Simulation summary

In2TeS4 in I4/m by r2SCAN+rVV10 and r2SCAN → Fröhlich α (electrons) 0.871, polaron binding energy for electrons 28 meV, electron effective mass including polaronic renormalisation 0.35 m₀, ⟨ħω_LO⟩ 32 meV